Computed values

compound & case & functional & remark & initial-state O 1s binding-energy shift (relative to its element's mean in the defect-free film) [eV] & initial-state O 1s binding-energy shift (relative to the same atom without the defect) [eV] \\
\hline
amorphous InGaZnO4 (cooled at 3 K/ps) & O atom (bonded to 2 In and 1 Zn; 3.11 Å from the defect) at interstitial H (charge -1; as a hydroxyl; nearest metals Ga at 2.4 Å, In at 2.5 Å, Zn at 2.6 Å, In at 2.6 Å and Ga at 3.5 Å) & DFT (r2SCAN) & not checked against measurements; a learned potential made the glass; metals trap two of the electrons, and in HSE06 such forms are almost never as stable as charge +1; includes a lasting rearrangement of the glass; without the cell's charged background, about 0.2 eV higher per unit of positive charge; with the core hole its sign may differ & -0.47 & 0.00 \\